{"formula": "Rb2Mg3ScF12", "sg": "R-3m", "xc": "HSE06", "maximum absolute site-projected moment within F spheres [Bohr magnetons]": 0.16}
{"formula": "SrCa2Ti2O7", "sg": "P42/mnm", "xc": "r2SCAN", "formation energy from the elements [eV/atom]": -3.4}
{"formula": "CsAg2ClF2", "sg": "P21/m", "xc": "r2SCAN+rVV10", "F 2p electron count per atom (filled states)": 5.8, "occupied F 2p band center relative to the valence band maximum [eV]": -2.11}
{"formula": "MgZnAl", "sg": "Pnma", "xc": "r2SCAN", "bulk elastic modulus [GPa]": 68}
{"formula": "Tl3La2PmS6", "sg": "C2/m", "xc": "r2SCAN+rVV10", "electron DOS mass m_de [m_0]": 4.2, "N_c at 300 K [cm⁻³]": 2.2e+20, "energy separation to the next conduction band [eV]": 0.08, "effective hole mass [m_0]": 0.42, "hole DOS mass m_dh [m_0]": 0.43, "VB effective density of states at 300 K [cm⁻³]": 7.1e+18}
{"formula": "LaNiIrGa2", "sg": "P4/nmm", "xc": "r2SCAN", "bare plasma frequency ω_pl [eV]": 3.66, "root-mean-square Fermi velocity [×10⁵ m/s]": 4.22, "product of resistivity and mean free path [×10⁻¹⁶ Ω m²]": 16.5, "lowest free-carrier plasma energy [eV]": 2.96, "max. plasma freq. [eV]": 3.96, "product of bulk resistivity and mean free path (ρ_0λ) along the optimal axis [×10⁻¹⁶ Ω m²]": 14.2}
{"formula": "Ni2FeS4", "sg": "Imma", "xc": "r2SCAN", "EFG tensor eigenvalue V_zz for Fe [×10²¹ V/m²]": -7.52, "η_Q(Fe)": 0.17}
{"formula": "Cs2BeO2", "sg": "C2/m", "xc": "r2SCAN", "formation energy from the elements [eV/atom]": -2.0}
{"formula": "Ba2Bi2CuZnF14", "sg": "C2/c", "xc": "HSE06", "calculated energy gap [eV]": 4.8}
{"formula": "LaNi2Sn2", "sg": "P4/nmm", "xc": "r2SCAN", "resistivity–mean free path product along the worst axis [×10⁻¹⁶ Ω m²]": 18.7}
{"formula": "Zr8RhPd3", "sg": "P4/mmm", "xc": "r2SCAN", "bare plasma frequency ω_pl [eV]": 3.86, "root-mean-square Fermi velocity [×10⁵ m/s]": 4.07, "product of resistivity and mean free path [×10⁻¹⁶ Ω m²]": 14.5, "lowest free-carrier plasma energy [eV]": 2.66, "max. plasma freq. [eV]": 4.33, "product of bulk resistivity and mean free path (ρ_0λ) along the optimal axis [×10⁻¹⁶ Ω m²]": 11.9}
{"formula": "Sc3MgN", "sg": "P21/m", "xc": "r2SCAN", "remark": "metallic, and in good metals electrons carry most of the heat", "ratio of bulk modulus to shear modulus": 1.68, "compressional wave velocity [km s⁻¹]": 6.58, "transverse sound velocity [km s⁻¹]": 3.79, "average sound velocity [km s⁻¹]": 4.21, "Debye temperature [K]": 469, "glass limit of κ_lat [W/(m·K)]": 1.1}
{"formula": "SeS", "sg": "P1", "xc": "r2SCAN+rVV10", "average Se Bader charge [e]": 0.16, "average S Bader charge [e]": -0.16}
{"formula": "Ba6PtAu2", "sg": "P21/c", "xc": "r2SCAN", "formation energy from the elements [eV/atom]": -0.6}
{"formula": "CrSbI6", "sg": "C2", "xc": "r2SCAN+U+rVV10", "occupied I 5p band center relative to the valence band maximum [eV]": -2.13}
{"formula": "Ca2Pd5Zn2Sb", "sg": "P4/mbm", "xc": "r2SCAN", "modulus of the zinc nuclear quadrupole coupling e²Qq/h [MHz]": 19.2, "max. NQR freq. (Zn) [MHz]": 5.69, "EFG tensor eigenvalue V_zz for Sb [×10²¹ V/m²]": 9.25, "η_Q(Sb)": 0.00, "modulus of the antimony nuclear quadrupole coupling e²Qq/h [MHz]": 121, "max. NQR freq. (Sb) [MHz]": 36.4}